TM run on Al2In2BAs5 in R3m, (11-20) face, 8.0 Å thick film (remark: doubtful: it includes the strain energy of another functional's geometry) finished: surface energy σ = 0.5 J/m²
HSE06 run on CuNiLaCa in Amm2, (110) face, 5.7 Å thick film (remark: doubtful: it includes the strain energy of another functional's geometry) finished: surface energy σ = 0.6 J/m²
MACE-MPA-0 (machine-learned potential) run on NbNiO4 in C2/m, (100) face, 11.4 Å thick film finished: surface energy σ = 1.2 J/m²
MS0 run on SrHF in P4/nmm, (100) face, 14.3 Å thick film finished: surface energy σ = 0.6 J/m²